DFT (r2SCAN) gives a neutral interstitial B atom in Pt3CuAl6 [P3m1, trigonal] (supercell size: 40 atoms) a largest shift of a host atom of 0.421 Å.
DFT (r2SCAN) predicts that a neutral As-on-Ga antisite (next to 1 N) in Ga3B5N4As4 [Cm] (32-atom cell) has a largest shift of a host atom of 0.487 Å.
DFT (r2SCAN) gives a neutral Au-on-Ag antisite defect in Au6Ag2Ge [Cmmm, orthorhombic] (supercell size: 27 atoms) (remark: doubtful: the cells may differ in a second way, such as a distortion that only some of them made, so their differences needn't come from the stated change) a largest shift of a host atom of 0.292 Å.
DFT (r2SCAN) gives neutral interstitial Ba in BaAu2GeSn [P4/nmm, tetragonal] (supercell size: 30 atoms) a largest shift of a host atom of 2.626 Å.
DFT (PBEsol) predicts that a neutral interstitial N atom in YNi11Si [C2/m, monoclinic] (supercell size: 26 atoms) has a largest shift of a host atom of 0.068 Å.
DFT (PBEsol) gives neutral interstitial Ba in BaGd2O4 [Fd-3m, cubic] (supercell size: 28 atoms) (remark: doubtful: a label or description may not fit the structure that was computed) a largest shift of a host atom of 2.200 Å.
DFT (r2SCAN) predicts that a neutral Ti interstitial in cubic Rb2TiF6 [Fm-3m] (36-atom cell) has a largest shift of a host atom of 0.247 Å.
DFT (r2SCAN) gives neutral interstitial Ir in LaIrCoO6 [P312, trigonal] (supercell size: 27 atoms) a largest shift of a host atom of 0.335 Å.
DFT (r2SCAN) gives neutral interstitial Ga in MgGa12 [Im-3, cubic] (supercell size: 26 atoms) a largest shift of a host atom of 0.473 Å.
hybrid DFT (HSE06) predicts that neutral interstitial Mg in Mg2Cd3Zn3O8 [Pm, monoclinic] (supercell size: 32 atoms) has a largest shift of a host atom of 2.640 Å.
DFT (r2SCAN) gives a neutral interstitial H atom in SrPdF6 [R-3, rhombohedral] (supercell size: 32 atoms) a largest shift of a host atom of 0.647 Å.
DFT (r2SCAN) predicts that a neutral interstitial Li atom in La2ZrO5 [Cmcm, orthorhombic] (supercell size: 32 atoms) has a largest shift of a host atom of 0.370 Å.